Calculated properties

With r2SCAN meta-GGA, we obtain for trigonal Cu₃ScO₆ in P3̄m1, No. 164 a magnetic moment per atom of 0.00 Bohr magnetons per atom.